Simulation summary

Compound & Space group & Case & Method & Result \\
\hline
Na$_6$ZnGa$_2$ & C2/m & keeping the Na$_6$ZnSn$_2$ lattice & PBEsol & avg. NN distance r$_{NN}$ 2.928 Å; average distance from the Ga site to its first coordination shell 2.458 Å \\
Al$_2$PdAu & Fm$\bar{3}$m & - & LDA & avg. NN distance r$_{NN}$ 2.668 Å; lattice parameter a 6.161 Å; mean distance between the aluminum site and the 8 closest atoms 2.668 Å \\
ordered Sn$_{0.25}$Ge$_{0.375}$Si$_{0.375}$ & Pm & +2.4% biaxial strain parallel to (001), zero out-of-plane strain & r2SCAN & avg. NN distance r$_{NN}$ 2.481 Å; minimum first-shell distance around Sn 2.581 Å; maximum first-shell bond length around tin 2.658 Å \\
ordered Mg$_{0.5}$Zn$_{0.5}$O & Pmc2$_1$ & +4.5% [001]/[100] shear strain & PBEsol & avg. NN distance r$_{NN}$ 1.966 Å; minimum first-shell distance around O 1.959 Å; maximum first-shell bond length around oxygen 1.988 Å \\